First-principles data

* amorphous Ga-Zn oxide (Ga:Zn = 1:5), Zn atom (bonded to 4 O; 3.44 Å from the defect) at an O vacancy with one H 2.3 Å away (charge -1; as H on metal; the missing O was bonded to 2 Ga and 1 Zn; the metals nearest to the vacant site are Ga at 1.6 Å, Ga at 1.8 Å, Zn at 2.5 Å, Zn at 2.9 Å and Zn at 3.3 Å): LAK on r2SCAN geometries (remark: such values missed their lab check; a learned potential made the glass; metals trap two of the electrons, and in HSE06 such forms are almost never as stable as charge +1) electric quadrupole interaction constant C_Q(⁶⁷Zn) -17.2 MHz